HSE06 predicts that a near-interface H_i at the GaN(0001)/pseudomorphic Al<sub>0.5</sub>Ga<sub>0.5</sub>N interface (5.3 Å into the GaN from interface 1, the Ga face, (0001), of GaN against Al0.5Ga0.5N, bonded to 1 N at charge +1, bonded to 3 Ga at charge -1) (remark: one site in one model; this method missed its lab check) has an effective correlation energy U (charge 0) of -1.77 eV.
HISS predicts that the Co<sub>i</sub> defect in 4H-SiC (net spin 1 μB at charge 0 and 0 μB at charge -1) (remark: one charge is never the lowest (negative U); such values missed their lab check) has a vertical emission energy if radiative (electron capture at charge 0) of 0.75 eV, a vertical photoionization energy (electron release from charge -1) of 1.50 eV, a vertical emission energy if radiative (hole capture at charge -1) of 2.18 eV and a vertical photoionization energy (hole release from charge 0) of 2.93 eV.
r2SCAN predicts that the Zn<sub>i</sub> defect in ordered Hf<sub>0.5</sub>Zr<sub>0.5</sub>O<sub>2</sub> [Cmmm] has a Bader charge of the Zn atom (defect charge +2) of 1.24 e.
CCSD(T)//ωB97X-D3(BJ) predicts that gaseous TiClBr (name: bromochlorotitanium) has a vertical ionization energy of 8.40 eV.
transition-state theory on optB88-vdW//r2SCAN+rVV10 gives H2 adsorbed on a full inhibitor layer of chlorotrimethylsilane (bound by SiMe3Cl → SiC3H9* + Cl*; 2.0 per nm²) on bare Mo(110) (1.54 nm² cell, gas at 10 Pa) (remark: r2SCAN+rVV10 missed its lab check on layers' densities and losses) a log10 of the equilibrium fractional coverage by the intact molecule, ignoring reactions (250 °C) of -7.9.
r2SCAN predicts that an O atom (bonded to 3 Ga; 2.20 Å from the defect) at an O vacancy holding two H (charge +2; as one H on metal and a hydroxyl; the missing O was bonded to 4 Ga; nearest metals Ga at 1.8 Å, Ga at 2.1 Å, Ga at 2.2 Å, Ga at 2.4 Å and Ga at 3.3 Å) in glassy Ga<sub>2</sub>O<sub>3</sub> (remark: not checked against measurements; a learned potential made the glass; without the cell's charged background, about 0.2 eV higher per unit of positive charge; with the core hole its sign may differ) has an initial-state O 1s binding-energy shift (relative to its element's mean in the defect-free film) of -0.06 eV and an initial-state O 1s binding-energy shift (relative to the same atom without the defect) of 0.68 eV.
harmonic transition-state theory on r2SCAN+rVV10//rev-vdW-DF2 gives the CH<sub>2</sub>CHCH<sub>2</sub>* + O* → CH<sub>2</sub>CCH<sub>2</sub>* + OH* step on the (111) surface of Cu (remark: the same calculation in rev-vdW-DF2 missed its lab check on barriers) a log10 of the forward rate constant in s⁻¹ (200 °C, per site at unit coverages) of 1.5, a log10 of the forward rate constant in s⁻¹ (300 °C, per site at unit coverages) of 3.5, a log10 of the forward rate constant in s⁻¹ (400 °C, per site at unit coverages) of 4.9 and a log10 of the backward rate constant in s⁻¹ (300 °C, per site at unit coverages) of 5.8.
RPA@PBEsol//r2SCAN+rVV10 gives NH<sub>3</sub> on Si<sub>0.5</sub>Ge<sub>0.5</sub>(100) whose Si–Ge dimers carry OH on Si and H on Ge, alternating sides along the row (coverage 0.82 per nm², intact) (remark: not checked against measurements; one random arrangement of the alloy) an adsorption energy (negative if bound) of -0.58 eV.
r2SCAN gives O vacancy with 2 added H atoms near the amorphous Al<sub>2</sub>O<sub>3</sub>/amorphous InGa<sub>3</sub>Zn<sub>2</sub>O<sub>8</sub> interface (0.7 Å into the amorphous Al2O3 from interface 1) (remark: one site in one model; one charge is only metastable; the passivant doesn't stay bonded at the defect; includes a wider rearrangement of the stack; an unsure charge correction; the same calculation in HSE06 missed its lab check) a transition level above valence band of amorphous InGa3Zn2O8 (+4/+2) of 2.28 eV and a transition level above valence band of amorphous InGa3Zn2O8 (+4/0) of 2.32 eV.
rev-vdW-DF2//r2SCAN+rVV10 gives the reaction HfCp(NMe2)3 → C11H22HfN3* + H* (by C-H scission; HfCp(NMe2)3 = (cyclopentadienyl)tris(dimethylamido)hafnium) at a full inhibitor layer of benzotriazole (bound by benzotriazole → C6H5N3*; 2.0 per nm²), less one molecule per cell, on clean W(110) surface (1.48 nm² cell) (remark: not checked against measurements) a transition-state energy (relative to the separated reactants) of -1.00 eV, an activation barrier (from the adsorbed state) of 1.05 eV, a shift of the transition-state energy by the inhibitor (inhibited less uninhibited surface, each at its best site) of 1.67 eV and a reaction energy (from the separated reactants to the adsorbed products) of -2.09 eV.
RPBE on rescaled r2SCAN geometries gives the N<sub>i</sub> defect in Al [Fm-3m] (under 1 bar of N2, if no compound forms) (remark: the same calculation in r2SCAN missed its lab check on heats of solution) a log10 of the solubility in N atoms per host atom (800 °C) of -2.7.
transition-state theory on optB88-vdW//r2SCAN+rVV10 gives the reaction Ge-H* + SiH3Cl → Ge-SiH3* + HCl on Ge(100)-(2×1), with one H on each dimer atom (1.28 nm² cell, gas at 10 Pa) (remark: r2SCAN+rVV10 missed its lab check on sticking probabilities; with estimated vibrations) a log10 of the rate constant of the reaction from the adsorbed state in s⁻¹ (250 °C) of -1.7.
r2SCAN + spin-orbit coupling + Boltzmann transport with a constant mean free path predicts that In<sub>3</sub>Au<sub>3</sub>Sr [Pmmn] (r2SCAN structure, axes a < b < c) (remark: not checked against measurements) has a transverse orbital magnetoresistance Δρ/ρ (averaged over three axes, with field times mean free path at 100 T nm) of 3.8 %, a transverse orbital magnetoresistance Δρ/ρ (averaged over three axes, with field times mean free path at 1000 T nm) of 78 %, a longitudinal orbital magnetoresistance Δρ/ρ (averaged over three axes, with field times mean free path at 100 T nm) of 2.0 % and a longitudinal orbital magnetoresistance Δρ/ρ (averaged over three axes, with field times mean free path at 1000 T nm) of 22 %.
transition-state theory on HSE06-D3(BJ)//r2SCAN+rVV10 gives the reaction Ru(chd)(CO)3 → Ru(chd)(CO)2* + CO (Ru(chd)(CO)3 = tricarbonyl(1,3-cyclohexadiene)ruthenium) on amorphous Ta2O5 with 4.7 OH per nm² (1.27 nm² cell, gas at 10 Pa) (remark: r2SCAN+rVV10 missed its lab check on sticking probabilities; a lower path may exist; one patch of a glass that a learned potential made; the slab has a lower form) a Arrhenius activation energy of the reaction from the adsorbed state (250 °C) of 1.64 eV, a log10 of the rate constant of the reaction from the adsorbed state in s⁻¹ (250 °C) of -2.8, a log10 of the reverse rate constant in s⁻¹ (250 °C) of 9.4 and a log10 of the reaction probability per collision (250 °C) of -9.7.
PBEsol on HSE06 geometries predicts that the W<sub>i</sub> defect in wurtzite GaN [P6<sub>3</sub>mc] (charge +3, spin 1/2, about Cs symmetry, nucleus: N with 3 Ga at 1.96 to 1.98 Å and 1 W at 1.98 Å, 1.98 Å from the atom with the most spin, mean of 2 alike) has an isotropic ¹⁴N hyperfine coupling a of -2.07 MHz, an axial ¹⁴N hyperfine coupling b (A∥ = a + 2b) of 2.99 MHz, a quadrupole coupling eQVzz/h of ¹⁴N of 0.92 MHz and a net spin on the atom (in its Voronoi cell) of 0.062 electrons.
rev-vdW-DF2 predicts that the reaction Ti(NH2)F2* + H* → Ti(NH2)F* + HF* on N/Ti-terminated TiN(100) (remark: this method missed its lab check; freeing the products takes more than this barrier; a reactant or product has no intact minimum) has an activation barrier from the separately adsorbed reactants of 1.59 eV.
TASK on r2SCAN+rVV10 geometries gives a short-circuited Ru(0001)/Hf<sub>0.5</sub>Zr<sub>0.5</sub>O<sub>2</sub>(111)/Ru(0001) capacitor with a polar Pca2_1 film (6 cation planes thick, ordered alloy, at -1% biaxial strain, hcp Ru strained to fit the film, abrupt single-domain model, polarization counted from cubic fluorite) (remark: the same calculation in r2SCAN+rVV10 missed its lab check; includes any change in the interface's bonding) a change in the electron barrier on polarization switching (pointing away from the electrode minus toward it) of -0.25 eV.
PBEsol ΔSCF on HSE06 geometries predicts that an O atom (bonded to 3 Hf at 2.04 to 2.22 Å; 6.1 Å into the amorphous HfO2 from the interface) in a stack of a-HfO<sub>2</sub>-coated a-SiO<sub>2</sub> (model structure 2) (remark: atoms' shifts narrowly missed their lab check; one small model of the interface) has a core-level O 1s binding-energy shift (relative to the mean line inside the amorphous HfO2) of 0.20 eV, an initial-state part of the O 1s shift (relative to the mean line inside the amorphous HfO2) of 0.24 eV and a final-state (screening) part of the O 1s shift (relative to the mean line inside the amorphous HfO2) of -0.04 eV.
r2SCAN+rVV10 predicts that anatase TiO<sub>2</sub> co-doped with 1 Sr on Ti and 2 F on O sites per 16 formula units (lowest arrangement found, stress-free, space group P-4m2, the ideal anatase cell's axes a ≤ b) (remark: this method missed its lab check) has a soft-mode frequency along a of 246 cm-1, a soft-mode frequency along b of 246 cm-1, a soft-mode frequency along c of 311 cm-1, a soft-mode share of the ionic permittivity along a of 0.28, a soft-mode share of the ionic permittivity along b of 0.28 and a soft-mode share of the ionic permittivity along c of 0.45.
B2GP-PLYP-D3(BJ)//ωB97X-D3(BJ) predicts that the gas-phase dissociative electron attachment e⁻ + AlCl2(NHMe) → AlCl(NHMe) + Cl⁻ (remark: not checked against measurements) has a thermochemical threshold energy at 0 K of 1.53 eV.
HSE06 gives Cl on Te's site in trigonal Te [P3121] (remark: an unsure finite-size correction; spin-orbit coupling matters here, and is left out; a charge may not be stable; this method missed its lab check) a transition level above valence band (+1/0) of 0.38 eV, a transition level below conduction band (+1/0) of 0.34 eV, a transition level above valence band (0/-1) of 0.46 eV and a transition level below conduction band (0/-1) of 0.27 eV.
RPBE-D3//r2SCAN+rVV10 predicts that Cl2 adsorbed on hydroxylated wurtzite ZnO(10-10), with 3.0 terminal OH, 3.0 bridging OH and 3.0 H2O per nm² (coverage 0.75 per nm², intact) (remark: not checked against measurements) has an adsorption energy (negative if bound) of -0.29 eV.
transition-state theory on optB88-vdW//r2SCAN+rVV10 gives the reaction O-H* + MoCl5 → O-MoCl4* + HCl at a full inhibitor layer of butylphosphonic acid (bound by BuPO3H2 + OH* → PC4H10O3* + H2O; 3.4 per nm²), less one molecule per cell, on a-TiO<sub>2</sub> slab with 4.1 surface OH per nm² (1.46 nm² cell, gas at 10 Pa) (remark: not checked against measurements; from a constrained structure, not a true saddle; one patch of a glass that a learned potential made; the reference layer relaxed to a lower form; with estimated vibrations) a log10 of the rate constant of the reaction from the adsorbed state in s⁻¹ (400 °C) of -1.1.
r2SCAN+rVV10//rev-vdW-DF2 predicts that the dissociation of adsorbed CH<sub>3</sub>N into adsorbed CH<sub>2</sub>N and H on the Co/Si-terminated CoSi(100) surface (remark: not checked against measurements; the slab's lower magnetic state isn't used) has a reaction energy (each species adsorbed separately) of 0.34 eV.
r2SCAN gives an O vacancy in amorphous In-Ga oxide (In:Ga = 3:1) (remark: a learned potential made the glass; not checked against measurements; the RPA puts such levels lower in energy; some of its traps are shallow in r2SCAN, and may ionise in a larger cell) a standard deviation over samples of the transition level (+2/0, between each charge's most stable site) of 0.12 eV.
r2SCAN + spin-orbit coupling + Boltzmann transport with a constant relaxation time gives La<sub>4</sub>B<sub>4</sub>Cl<sub>5</sub> [C2/m] (r2SCAN structure, axes b < c < a) (remark: the same calculation in r2SCAN missed its lab check on Hall coefficients for a constant mean free path; may not be converged; so anisotropic that a polycrystal's value can lie far from the mean; numerically unsure, as it hardly conducts in one direction) an ordinary weak-field Hall coefficient at 295 K (negative if electron-like) (averaged over directions) of 65.5 ×10⁻¹⁰ m³/C.
harmonic transition-state theory on r2SCAN+rVV10//rev-vdW-DF2 gives the reaction CHOH* → COH* + H* on Al/Rh-terminated RhAl(110) (remark: the same calculation in rev-vdW-DF2 missed its lab check on barriers) a log10 of the forward rate constant in s⁻¹ (200 °C) of 7.6, a log10 of the forward rate constant in s⁻¹ (300 °C) of 8.5, a log10 of the forward rate constant in s⁻¹ (400 °C) of 9.2 and a log10 of the backward rate constant in s⁻¹ (300 °C, per site at unit coverages) of 4.6.
r2SCAN with semicore states gives a Ga atom (bonded to 4 O at 1.86 to 1.94 Å) in a-InGaZnO<sub>4</sub> at a low density of 5.24 g/cm³ (defect-free, quenched sample 2) (remark: such values missed their lab check; a learned potential made the glass) a quadrupole coupling C_Q of ⁷¹Ga of 21.2 MHz.
PBE0-D3(BJ)/SMD//B3LYP-D4 with 12 explicit outer waters predicts that the formation of [Ti(C<sub>3</sub>H<sub>6</sub>NO<sub>3</sub>)(OH)<sub>3</sub>(H<sub>2</sub>O)] from [Ti(OH)<sub>4</sub>(H<sub>2</sub>O)<sub>2</sub>] and C<sub>3</sub>H<sub>7</sub>NO<sub>3</sub> in aqueous solution with release of 2 H<sub>2</sub>O (ligand, in any protonation state: L-serinate) (remark: not checked against measurements, and ωB97M-V/SMD's mean absolute error on binding constants is 1.8 log units) has a log10 of the equilibrium constant at 25 °C of 8.3.
HSE06 on r2SCAN geometries predicts that an O atom (bonded to 1 In and 3 Zn; 2.56 Å from the defect) at an O vacancy holding two H (charge 0; as two H on metals; the missing O was bonded to 3 In; nearest metals In at 1.9 Å, In at 2.2 Å, In at 2.3 Å, Zn at 2.9 Å and Zn at 3.2 Å) in amorphous 4:2:3 indium-gallium-zinc oxide (remark: such values missed their lab check; a learned potential made the glass) has a quadrupole coupling C_Q of ¹⁷O of -2.44 MHz.
ωB97X-D3(BJ) gives the transition state of the gas-phase ligand exchange Pt(acac)2 + SiH2Cl2 → Pt(acac)Cl + SiH2ClOC(CH3)(CHC(CH3)(O)) (singlet path, step 2 of 2; acac: acetylacetonate) a Si-O distance (bond that the reaction forms) of 1.75 Å and a Si-O Mayer bond order (bond that the reaction forms) of 0.85.
ωB97X-D3(BJ) gives gaseous Mo(OSi(OSiH3)3)(OH)Br2 a dipole moment of 4.13 D.